Calculations on the (100) surface of Cu3Al [Pmmn] (6.4 Å film) with LDA yield a density of states within about 0.2 eV of the Fermi level of 0.439 states/eV per atom. Calculations on MnP-type tungsten monophosphide [No. 62] with PBE yield a density of states within about 0.2 eV of the Fermi level of 0.415 states/eV per atom. Calculations on the (0001) surface of In [P63/mmc] (13.6 Å film) with PBEsol+SOC (remark: doubtful) yield a density of states within about 0.2 eV of the Fermi level of 0.523 states/eV per atom. Calculations on TiNiSi₂(100) surface [No. 31] (film 3.8 angstroms in thickness) with PBEsol yield a density of states within about 0.2 eV of the Fermi level of 0.612 states/eV per atom. Calculations on Ni3Sn-type Mg₃Cd with PW91 yield a density of states within about 0.2 eV of the Fermi level of 0.317 states/eV per atom. With LDA, we obtain for a (110)-oriented surface of niobium diarsenide (NbAs₂) [No. 12] (film 9.3 angstroms in thickness) a density of states within about 0.2 eV of the Fermi level of 0.449 states/eV per atom. Calculations on theta-tantalum(III) nitride(112̄0) surface (film 7.3 angstroms in thickness) with r2SCAN yield a density of states within about 0.2 eV of the Fermi level of 0.490 states/eV per atom. With revPBE, we obtain for VPtSi(110) surface [No. 216] (film 10.2 angstroms in thickness) (remark: doubtful) a density of states within about 0.2 eV of the Fermi level of 0.750 states/eV per atom, a spin polarisation near the Fermi level of 4.07 % and a largest spin moment on one atom of 1.652 μB. Calculations on a (001)-oriented film of elemental iron (Fe) (~7 Å thick, outermost Fe replaced by Co) with PBEsol yield a density of states within about 0.2 eV of the Fermi level of 1.021 states/eV per atom, a spin polarisation near the Fermi level of -55.28 % and a largest spin moment on one atom of 2.566 μB. With PBE, we obtain for IrNiSi₂ [No. 26] a density of states within about 0.2 eV of the Fermi level of 0.338 states/eV per atom, a shear modulus (Hill average) of 76.81 GPa and a Young's modulus (Hill average) of 202.5 GPa. Calculations on cubic scandium(III) nitride with LDA (VWN) yield a density of states within about 0.2 eV of the Fermi level of 0.029 states/eV per atom. Calculations on alpha-scandium with PBEsol yield a density of states within about 0.2 eV of the Fermi level of 1.912 states/eV per atom and a mean Fermi velocity of 2.470 10⁵ m/s.